First-principles data

a-Si3N4 with an areal density of 4.3 per nm² for NH2 and 4.3 per nm² for NH, reaction Hthd → thd* + H* (by O-H scission, opening one of the surface's Si-N bonds; Hthd = 2,2,6,6-tetramethyl-3,5-heptanedione (enol)), 2.33 nm² slab cell, gas phase at 10 Pa by transition-state theory on ωB97M-V//r²SCAN+rVV10 (remark: r2SCAN+rVV10 missed its lab check on sticking probabilities; its edge-sharing tetrahedra may be unusually reactive; one patch of a glass that a learned potential made; the slab has a lower form; with estimated vibrations) => log10 of the rate constant of the reaction from the adsorbed state in s⁻¹ (250 °C) 6.8
SiOCH, modeled as methylated amorphous SiO2 with 2.8 Si-CH3 and 1.4 OH per nm², reaction O-[C4H12NSi]* + Hf(NMe2)4 → O-Hf(NMe2)3* + [C4H12NSi]NMe2 (Hf(NMe2)4 = tetrakis(dimethylamido)hafnium) at a full inhibitor layer of bis(dimethylamino)dimethylsilane (bound by SiMe2(NMe2)2 + H* → SiC4H12N* + C2H7N; 0.7 per nm²), 1.45 nm² slab cell, gas phase at 10 Pa by transition-state theory on HSE06-D3(BJ)//r²SCAN+rVV10 (remark: not checked against measurements; one patch of a glass that a learned potential made; the slab may have a lower form; with estimated vibrations) => log10 of the rate constant of the reaction from the adsorbed state in s⁻¹ (250 °C) -12.8
amorphous Al2O3 surface with an OH density of 7.2 nm⁻², reaction O-H* + Ru(tmm)(CO)3 → O-Ru(CO)3(tmm·H)* (Ru(tmm)(CO)3 = tricarbonyl(trimethylenemethane)ruthenium), 1.11 nm² slab cell, gas phase at 10 Pa by transition-state theory on rev-vdW-DF2//r²SCAN+rVV10 (remark: this method missed its lab check on sticking probabilities; a lower path may exist; one patch of a glass that a learned potential made; the slab has a lower form; with estimated vibrations) => log10 of the rate constant of the reaction from the adsorbed state in s⁻¹ (250 °C) 3.0
amorphous HfO2 surface with an OH density of 6.7 nm⁻², reaction [C4H9O3P]H* + HfCp(NMe2)3 → [C4H9O3P]Hf(C5H5)(NMe2)2* + HNMe2 (HfCp(NMe2)3 = (cyclopentadienyl)tris(dimethylamido)hafnium) at a full inhibitor layer of butylphosphonic acid (bound by BuPO3H2 + OH* → PC4H10O3* + H2O; 3.3 per nm²), less one molecule per cell,, 1.19 nm² slab cell, gas phase at 10 Pa by transition-state theory on ωB97M-V//r²SCAN+rVV10 (remark: not checked against measurements; from a constrained structure, not a true saddle; one patch of a glass that a learned potential made; with estimated vibrations) => log10 of the rate constant of the reaction from the adsorbed state in s⁻¹ (250 °C) 4.5